Ti-Ta-Fe-Ru compound TiTaFeRu (F-43m, No. 216) by r²SCAN → absorptive part of the interband relative permittivity at 0.5 eV 70, absorptive part of the interband relative permittivity at 0.75 eV 50, absorptive part of the interband relative permittivity at 1 eV 34, absorptive part of the interband relative permittivity at 1.25 eV 25, absorptive part of the interband relative permittivity at 1.5 eV 27, absorptive part of the interband relative permittivity at 2 eV 31
Ba-Mg-Zn compound Ba₄Mg₃Zn (Pmm2, No. 25) by r²SCAN → Ba 5d partial density of states at the Fermi level per eV per Ba atom 1.11, Zn 3d partial density of states at the Fermi level per eV per Zn atom 0.003